{"formula": "Sb-doped Si (Fd-3m, 3.9×10²⁰ cm⁻³, 0.781 at.% substitutional Sb)", "case": "periodic array of neutral dopants, at the undoped r2SCAN lattice, no spin-orbit coupling", "xc": "LAK on r²SCAN geometries", "remark": "the same calculation in HSE06 missed its lab check", "Fermi energy referenced to the VBM [eV]": 1.277, "optical effective mass of electrons m*_opt [mₑ]": 0.342, "bare plasma frequency ωp [eV]": 1.25}
{"formula": "Si-doped In2O3 (Ia-3, 6.25% of In sites substituted, 1.9×10²¹ cm⁻³)", "case": "periodic array of neutral dopants, site beside 6 O, at the undoped r2SCAN lattice, site symmetry -3, no spin-orbit coupling", "xc": "LAK on r²SCAN geometries", "remark": "the same calculation in HSE06 missed its lab check; another form is close in energy, and other methods may prefer it", "Fermi energy referenced to the VBM [eV]": 3.423, "absorption-edge blueshift [eV]": 1.533, "optical effective mass of electrons m*_opt [mₑ]": 0.478, "bare plasma frequency ωp [eV]": 2.35}
{"formula": "R3m InGaZnO4 with 2.78% of the O atoms replaced by H (1.4×10²¹ cm⁻³)", "case": "crystal with Ga and Zn in separate layers, periodic array of neutral dopants, site beside 1 Ga and 3 Zn, at the undoped r2SCAN lattice, site symmetry m, no spin-orbit coupling", "xc": "HSE06 on r²SCAN geometries", "remark": "this method missed its lab check", "Fermi energy referenced to the VBM [eV]": 4.297, "absorption-edge blueshift [eV]": 1.315, "optical effective mass of electrons m*_opt [mₑ]": 0.492, "bare plasma frequency ωp [eV]": 1.95}
{"formula": "Sb-doped Ge (Fd-3m, 3.4×10²⁰ cm⁻³, 0.781 at.% substitutional Sb)", "case": "periodic array of neutral dopants, at the undoped r2SCAN lattice, no spin-orbit coupling, conduction band edge taken at L", "xc": "r²SCAN", "remark": "the same calculation in HSE06 missed its lab check; the sampled k-points may miss some valleys", "Fermi energy referenced to the VBM [eV]": 0.735, "absorption-edge blueshift [eV]": 0.369, "optical effective mass of electrons m*_opt [mₑ]": 0.146, "bare plasma frequency ωp [eV]": 1.80}
{"formula": "R3m InGaZnO4 with 25% of the In atoms replaced by Ge (3.1×10²¹ cm⁻³)", "case": "crystal with Ga and Zn in separate layers, periodic array of neutral dopants, at the undoped r2SCAN lattice, no spin-orbit coupling", "xc": "TASK on r²SCAN geometries", "remark": "the same calculation in HSE06 missed its lab check", "Fermi energy referenced to the VBM [eV]": 4.121, "absorption-edge blueshift [eV]": 1.459, "optical effective mass of electrons m*_opt [mₑ]": 0.660, "bare plasma frequency ωp [eV]": 2.53}
{"formula": "Sb-doped Si3Ge (P-4m2, 2.08% of Si sites substituted, 7.5×10²⁰ cm⁻³)", "case": "ordered alloy, periodic array of neutral dopants, site beside 2 Si and 2 Ge, at the undoped r2SCAN lattice, site symmetry mm2, no spin-orbit coupling", "xc": "LAK on r²SCAN geometries", "remark": "the same calculation in HSE06 missed its lab check; another form is close in energy, and other methods may prefer it; the sampled k-points may miss some valleys", "Fermi energy referenced to the VBM [eV]": 1.269, "optical effective mass of electrons m*_opt [mₑ]": 0.458, "bare plasma frequency ωp [eV]": 1.51}
{"formula": "3C polytype of SiC (F-43m) in which nitrogen substitutes for 1.56% of the carbon atoms (7.6×10²⁰ dopants per cm³)", "case": "periodic array of neutral dopants, at the undoped r2SCAN lattice, no spin-orbit coupling", "xc": "LAK on r²SCAN geometries", "remark": "the same calculation in HSE06 missed its lab check", "Fermi energy referenced to the VBM [eV]": 2.503, "optical effective mass of electrons m*_opt [mₑ]": 0.350, "bare plasma frequency ωp [eV]": 1.72}
{"formula": "3C polytype of SiC (F-43m) in which bismuth substitutes for 1.56% of the silicon atoms (7.6×10²⁰ dopants per cm³)", "case": "periodic array of neutral dopants, at the undoped r2SCAN lattice, no spin-orbit coupling", "xc": "r²SCAN", "remark": "the same calculation in HSE06 missed its lab check", "Fermi energy referenced to the VBM [eV]": 2.142, "optical effective mass of electrons m*_opt [mₑ]": 0.348, "bare plasma frequency ωp [eV]": 1.73}
{"formula": "β-Ga2O3 (C2/m) containing F_O defects at 9.5×10²⁰ cm⁻³ (1.67% of all O sites)", "case": "periodic array of neutral dopants, site beside 3 Ga (1 of them tetrahedral), at the undoped r2SCAN lattice, site symmetry m, no spin-orbit coupling", "xc": "LAK on r²SCAN geometries", "remark": "the same calculation in HSE06 missed its lab check; another form is close in energy, and other methods may prefer it", "Fermi energy referenced to the VBM [eV]": 4.201, "absorption-edge blueshift [eV]": 0.959, "optical effective mass of electrons m*_opt [mₑ]": 0.429, "bare plasma frequency ωp [eV]": 1.75}
{"formula": "GaAs (F-43m) with Sn on 6.25% of the Ga sites (1.4×10²¹ cm⁻³)", "case": "periodic array of neutral dopants, at the undoped r2SCAN lattice, no spin-orbit coupling", "xc": "TASK on r²SCAN geometries", "remark": "the same calculation in HSE06 missed its lab check; the Fermi level is uncertain; the sampled k-points may miss some valleys", "Fermi energy referenced to the VBM [eV]": 2.159, "absorption-edge blueshift [eV]": 0.715}
{"formula": "3C-SiC (F-43m) with P on 6.25% of the C sites (3.0×10²¹ cm⁻³)", "case": "periodic array of neutral dopants, at the undoped r2SCAN lattice, no spin-orbit coupling", "xc": "HSE06 on r²SCAN geometries", "remark": "this method missed its lab check; the Fermi level is uncertain", "Fermi energy referenced to the VBM [eV]": 2.856}
{"formula": "Sb-doped Si3Ge (P-4m2, 1.5×10²¹ cm⁻³, 4.17% of Si sites substituted)", "case": "ordered alloy, periodic array of neutral dopants, site beside 2 Si and 2 Ge, at the undoped r2SCAN lattice, site symmetry mm2, no spin-orbit coupling", "xc": "r²SCAN", "remark": "the same calculation in HSE06 missed its lab check; another form is close in energy, and other methods may prefer it; the sampled k-points may miss some valleys", "Fermi energy referenced to the VBM [eV]": 1.057, "optical effective mass of electrons m*_opt [mₑ]": 0.465, "bare plasma frequency ωp [eV]": 2.11}